Simulation summary

Crystal  Symmetry  System  Functional  Remark  Result
HF-induced splitting of SiF₃-OSiH₃ (SiO₂ model cluster) at its Si–O bond under aqueous conditions  -  1 M etchant, no further explicit water, associative path  ωB97M-V/SMD//B3LYP-D4  this method missed its lab check  electronic part (gas phase) of the Gibbs activation barrier at 25 °C 73.0 kJ mol⁻¹; ΔΔG‡_solv (continuum model, 25 °C) -3.9 kJ mol⁻¹; zero-point energy contribution to the Gibbs free energy of activation at 25 °C 0.2 kJ mol⁻¹; thermal enthalpy part of the Gibbs energy barrier at 25 °C -3.7 kJ mol⁻¹; -TΔS term in the Gibbs free energy barrier at 25 °C 36.5 kJ mol⁻¹
TS1 for hydrolysis of the Si-Si bond of the Si cluster model Si(SiH₃)F₂-SiH₃ in water  -  6 further explicit waters, in pure water, associative path; at this point: Si-O forms and H transfer  B3LYP-D4/C-PCM  -  Si–Si(leaving group) distance 2.356 angstrom; modulus of the imaginary frequency ω_i 608 cm-1; Si-O distance (forming bond) 1.942 angstrom; forming bond–leaving group bond angle 90 degrees
amorphous Ga-Zn oxide (Ga:Zn = 5:1)  -  Ga atom (with a share of the trapped electrons; neighbours O at 1.86, 1.89 and 1.96 Å; nearest metal Ga at 2.49 Å; 1.52 Å from the defect) at an O vacancy (charge 0; the missing O was bonded to 3 Ga; nearest metals Ga at 1.5 Å, Ga at 1.7 Å, Ga at 2.4 Å, Ga at 3.1 Å and Ga at 3.4 Å)  LAK ΔSCF on r2SCAN geometries  not checked against measurements; a learned potential made the glass  core-electron binding energy shift ΔCEBE of Ga 2p from the Ga mean in the defect-free film -0.42 eV
AuAl₂  Fm3̄m, cubic  vacancy-mediated migration of zinc, Al-site species + V_Al pair, chemical-potential range cut off by elemental precipitation or spontaneous vacancies, stability against other compounds not imposed  optB86b-vdW on r2SCAN geometries  the same calculation in r2SCAN missed its lab check; diffusion in real samples may be far faster  diffusion activation energy at the equilibrium vacancy concentration under Au-rich conditions 1.99 eV; diffusion activation energy at the equilibrium vacancy concentration under Al-rich conditions 2.65 eV
Si on Hf's site near the interface of monoclinic HfO2(001) on amorphous SiO2  -  5.8 Å from interface 1 on the m-HfO₂ side, 7-fold O-coordinated site  DFT-HSE06  one site in one model; shallow levels aren't counted; includes a wider rearrangement of the stack  lowest-formation-energy charge state at the VBM of monoclinic HfO₂ 2 e; stable charge state at E_F = E_CBM of monoclinic HfO₂ -2 e
gaseous PH2(SMe)  -  name: (methanethiolato)phosphine  G0W0@ωB97X-D3(BJ)//ωB97X-D3(BJ)  not checked against measurements  BE of occupied level 8 (levels counted from the highest, degeneracies grouped) 21.8 eV; BE of occupied level 9 (levels counted from the highest, degeneracies grouped) 24.7 eV
tetragonal PbTiO₃  P4mm, tetragonal  C_O center, Wyckoff position 2c, coordinated by 2 Ti at an average distance of 1.97 Å  DD-RSH-CAM  -  shortest C–O separation, defect charge +6 1.26 angstrom; C off-site displacement, q = +6 2.07 angstrom
hydroxylated bixbyite In₂O₃(111) substrate with 3.4 × 10¹⁴ bridging OH groups/cm²  -  O atom (in C2H6InO3; bonded to H and O; donating an H bond to O) of the adsorbed product of the step O-InMe2* + O3 → O-InMe(CH2-OOOH)* (earlier: InMe3 binds at O-H and loses Me as CH4), θ = 0.56 nm⁻²  r2SCAN ΔSCF on r2SCAN+rVV10 geometries  not checked against measurements; the product may have lower forms; less sure, as electrons probably drifted into a level that the hole pulls down  BE(O 1s) − BE(O 1s, O bonded to O in O₃ gas) -4.17 eV; final-state contribution to the O 1s core-level shift relative to O bonded to O in gas-phase O₃ -2.69 eV
amorphous mixed oxide of indium, gallium and zinc in the atomic proportions 2:3:1  -  O atom (bonded to 1 In, 1 Ga and 1 Zn; 2.01 Å from the defect) at an O vacancy (charge +2; the missing O was bonded to 3 In; nearest metals In at 2.2 Å, In at 2.4 Å, In at 2.7 Å, Ga at 2.8 Å and Zn at 3.3 Å)  DFT-r2SCAN  such values missed their lab check; a learned potential made the glass; the sign means little, as η is near 1  C_Q(¹⁷O) 3.51 MHz; electric field gradient asymmetry parameter 0.90
Ga₂O₃ in the amorphous state  -  O atom (bonded to 3 Ga; 3.85 Å from the defect) at an O vacancy holding two H (charge +2; as one H on metal and a hydroxyl; the missing O was bonded to 3 Ga; nearest metals Ga at 1.9 Å, Ga at 2.3 Å, Ga at 2.5 Å, Ga at 2.7 Å and Ga at 2.9 Å)  HSE06 on r2SCAN geometries  such values missed their lab check; a learned potential made the glass  C_Q(¹⁷O) 3.90 MHz
GaN(101̄0) surface with one NH₂ bonded to each topmost Ga atom and one H to each topmost N atom  -  reaction N-H* + InMe3 → N-InMe2* + CH4 (first ligand exchange), simulation cell of area 0.99 nm²  rev-vdW-DF2//r2SCAN+rVV10  not checked against measurements  adsorption energy E_ads of the reactant (negative = exothermic) -0.90 eV; reaction energy with reactants and products at infinite separation -0.96 eV; energy of reaction ΔE_r at the most favourable site studied (reactants and products both separated) -1.65 eV; reaction energy ΔE_r before product desorption, referenced to the separated reactants -1.15 eV; desorption energy of the gas-phase product 0.19 eV
cubic Y₂O₃  Ia3̄, cubic  (N_O–N_O) defect complex, charge +1, C2 symmetry, atom: one of the defect's two N, with 1 N and 3 Y as neighbours  DFT-r2SCAN  -  Einstein frequency along the stiffest axis (all other atoms fixed) 783 cm-1; ν̃_E (intermediate-stiffness axis, all other atoms fixed) 413 cm-1; Einstein wavenumber along the softest principal axis (all other atoms fixed) 274 cm-1
amorphous In-Ga-Zn oxide (In:Ga:Zn = 2:1:2)  -  Zn atom (neighbours O at 2.03, 2.03 and 2.05 Å; H at 1.54 Å; nearest metal Zn at 2.67 Å; 1.54 Å from the defect) at an O vacancy with one H 2.2 Å away (charge -1; as H on metal; the missing O was bonded to 1 In and 3 Zn; the metals nearest to the vacant site are Zn at 1.5 Å, In at 1.9 Å, Zn at 2.4 Å, Zn at 2.5 Å and Zn at 3.7 Å)  DFT-r2SCAN  not checked against measurements; a learned potential made the glass; metals trap two of the electrons, and in HSE06 such forms are almost never as stable as charge +1; without the cell's charged background, about 0.2 eV higher per unit of positive charge; with the core hole its sign may differ  ΔE_B(Zn 1s, initial state) with respect to the pristine-film Zn average 0.61 eV; initial-state Zn 1s core-level binding energy shift relative to the same atom in the defect-free structure 0.09 eV
2H-MoTe₂ (space group P63/mmc) with Ta replacing 2% of the Mo atoms (2.6×10²⁰ cm⁻³)  -  bulk layered material, ordered neutral dopants, lattice constants fixed at pristine r2SCAN+rVV10 values, SOC neglected  LAK on r2SCAN+rVV10 geometries  not checked against measurements  impurity scattering potential for holes (rms matrix element times cell volume) at q = 1.08 Å⁻¹ and 0.10 eV from the valence band edge 31 eV Å³
adsorbed AlH(CH₃) on IrAl(110) (mixed Al/Ir termination, Al precoverage 3.9 nm⁻²)  -  A = 1.02 nm²  RPBE//rev-vdW-DF2  the same calculation in rev-vdW-DF2 missed its lab check on clean surfaces; an adsorbed state may be short-lived  E_form (ref. Al(s), CH₄(g)) -0.27 eV
gas-phase fragmentation of precursor ion [W(CO)₅(PH₃)]⁻ (a loose complex) to product ion [W(CO)₅]⁻ by neutral loss of PH₃  -  -  ωB97M-V//ωB97X-D3(BJ)  not checked against measurements  D(0 K) 0.11 eV
reaction Al(EtCp)(CH3)2* → Al(CH3)2* + (EtCp)* on Al/Co-terminated CoAl(110)  -  -  rev-vdW-DF2  this method missed its lab check; an adsorbate's ring lies on the surface, and has nearly left its metal; only an estimate, as no saddle converged  E_TS − E_IS, with the adsorbed reactant as initial state 0.26 eV
Cu2Al3  P-3m1  randomly placed Al vacancies, 6.0 per 100 lattice sites, or 10% of the Al sites  DFT-PBEsol  -  rms displacement u_rms of atoms from their lattice sites 0.16 angstrom; largest eigenvalue of the strain tensor relative to the volume-matched perfect crystal, in any cell, accurate to within 2 points 0.8 %
alpha-cristobalite SiO₂ (101) surface carrying 4.9 × 10¹⁴ single silanols/cm²  -  band of the Si-O stretch of OH bonded to Si (mixed with the bend of OH bonded to Si; motion of the slab's own bonds; 6 modes per cell) at the reacting site before the step O-H* + Mo(NtBu)2(NMe2)2 → O-Mo(NtBu)2(NMe2)* + HNMe2, simulation cell of 1.6 nm²  rev-vdW-DF2  such values missed their lab check in r2SCAN+rVV10  intensity-weighted ⟨ν̃_harm⟩ 894 cm-1
Al replacing Hf near the interface of an amorphous HfO₂ layer on amorphous Al₂O₃  -  1.6 Å into the amorphous HfO2 from interface 2, at a site bonded to 7 O, Fermi level at the VBM of amorphous HfO2, against fcc Al and hcp Hf  DFT-r2SCAN  one site in one model; includes a wider rearrangement of the stack; not converged with the cell's size; not checked against measurements  E_f (q = -1) 3.67 eV
cubic ZnTe  -  (P_Te–V_Te) defect complex, charge +1, Cs symmetry, local vibrational mode: the 3rd highest of 4, mainly a stretch of Zn-P  DFT-r2SCAN  -  fractional contribution of the defect's phosphorus atom to the kinetic energy of the mode 0.76; mode KE fraction on one Zn (2.34 Å from defect P) 0.17; mode KE fraction on one Zn (2.27 Å from defect P) 0.05; tilt of the defect P atom's oscillation direction away from ⟨111⟩ 13 degrees
*SiCl₃ → *SiCl₂ + *Cl on the Si/Ti-terminated Ti₅Si₃(0001) facet  -  -  rev-vdW-DF2  the program warned about an electronic state; the barrier may be too low, as DFT didn't follow the whole path  silicon-chlorine distance in the activated complex (bond being broken) 3.09 angstrom; absolute value of the transition-state imaginary frequency, frozen slab 53 cm-1; Q_ads^TS (Bader, net) -1.38 e; ZPE difference between transition state and initial state -0.02 eV
a shorted capacitor of polar (Pca21) Hf0.5Zr0.5O2 (001) between N-ended TiN(111) electrodes  -  8 cation planes thick, ordered alloy, rock-salt TiN strained to fit the film, abrupt single-domain model, polarization counted from cubic fluorite, with 1 O removed for each outermost cation at its top interface, polarized toward the top interface  RPBE on r2SCAN+rVV10 geometries  the same calculation in HSE06 missed its lab check; an electrode reconstructed  n-type Schottky barrier with polarisation pointing away from the interface 1.27 eV; electron barrier Φ_e at the interface with positive bound polarization charge 0.52 eV; p-type SBH (polarization away from the interface) 2.84 eV; Φ_p (P pointing toward the interface) 3.59 eV
GaSb  F4̄3m, cubic  primary knock-on gallium atom, one 7.57 eV recoil event along [-1 1 0.2] in a 144-atom cell at 0 K, 4-fold coordinated by Sb, launched 43° from the vector to a bonded neighbour, initial line of flight passing 0.6 Å from the Ga atom 4.3 Å ahead  PBEsol on r2SCAN geometries  not checked against measurements  excess potential energy ΔE_pot over the pristine lattice at the trajectory's highest-energy snapshot 5.65 eV
free-standing Al₂O₃(100) (θ parent phase, C2/m, thickness of 6 cation layers)  -  1 units of 2 N in place of 3 O on every face per 33 Å² cell, 2×1, Miller indices referred to a 11.8 × 2.9 × 5.6 Å cell  r2SCAN+rVV10  not checked against measurements  avg. bond length (cation layer no. 1 from the surface, top/bottom avg.) 1.839 angstrom; avg. bond length (cation layer no. 2 from the surface, top/bottom avg.) 1.832 angstrom; avg. bond length (cation layer no. 3 from the surface, top/bottom avg.) 1.853 angstrom
diamond-cubic Ge  -  (Bi_Ge–Fᵢ) defect complex, at the measured lattice, charge 0, atom: F with 4 Ge at 1.94 to 2.51 Å, part of the defect  HSE06 ΔSCF on r2SCAN geometries  such values missed their lab check, which had only other elements; one k-point can split like atoms by about 0.3 eV  F 1s core-level binding energy shift relative to interstitial F in charge state -1 1.35 eV
adsorbate-free Ti (0001) facet  -  W atom (in Cl4W; bonded to 4 Cl, and to 5 Ti of the surface) of the adsorbed product of the step WCl5 → WCl4* + Cl*, θ = 0.84 nm⁻²  r2SCAN+rVV10  the product may have lower forms  shortest W-Cl bond distance 2.48 angstrom; largest bond length d(W–Cl) 2.50 angstrom; length of the shortest bond from tungsten to surface titanium 2.32 angstrom; maximum bond length r_max(W–Ti_surf) 3.24 angstrom; height z (z = 0 at the top heavy atom of the adsorbate-free surface) 1.7 angstrom
hydroxylated hexagonal La2O3(0001), with 10.0 OH per nm²  -  surface O atom (bonded to 5 La; 3.3 Å below the adsorbate-free surface's top heavy atom) beside the adsorbed product of the step O-Zr(NEtMe)3* + H2O → O-Zr(NEtMe)2(OH)* + HNEtMe (earlier: Zr(NEtMe)4 binds at O-H and loses NEtMe as HNEtMe), coverage 0.83 per nm²  r2SCAN on r2SCAN+rVV10 geometries  one of several forms of this termination; the surface is metastable, as it has a lower form; the product may have lower forms  ground-state q_Bader(O) -1.40 e
amorphous mixed oxide of indium, gallium and zinc in the atomic proportions 5:1:6  -  In atom (bonded to 5 O; 2.97 Å from the defect) at an O vacancy holding one H (charge -1; as H on metal; the missing O was bonded to 3 In and 1 Ga; nearest metals In at 2.2 Å, In at 2.6 Å, Ga at 2.7 Å, In at 2.8 Å and In at 3.3 Å)  LAK on r2SCAN geometries  such values missed their lab check, which had only other elements; a learned potential made the glass; it may ionize in a larger cell; metals trap two of the electrons, and in HSE06 such forms are almost never as stable as charge +1  ¹¹⁵In quadrupolar coupling constant C_Q -222 MHz
the reaction MoO(acac)2* → Mo(acac)2* + O* on Mo(111)  -  acac: acetylacetonate  r2SCAN+rVV10//rev-vdW-DF2  the same calculation in rev-vdW-DF2 missed its lab check  E_TS − E_IS, with the adsorbed reactant as initial state 0.74 eV
diamond cubic Si  Fd-3m  Zn on Si's site next to interstitial Co, net spin 0 μB at charge +1 and 1 μB at charge 0  DD-r2SCAN  may be a broken-symmetry spin state; the spin is unsure  (+/0) level relative to the valence band maximum 0.07 eV; (+/0) level's depth below the conduction band minimum 1.08 eV
GaAl₇N₈  Cm, monoclinic  Mnᵢ center, ordered alloy  r2SCAN with HSE06 band edges  a lower state may be missing; less sure for a partly filled d or f shell; the host's gap may be too narrow  (2+/+) level relative to the valence band maximum 2.52 eV; (2+/+) level's depth below the conduction band minimum 2.71 eV; (+/0) level relative to the valence band maximum 4.02 eV; (+/0) level's depth below the conduction band minimum 1.21 eV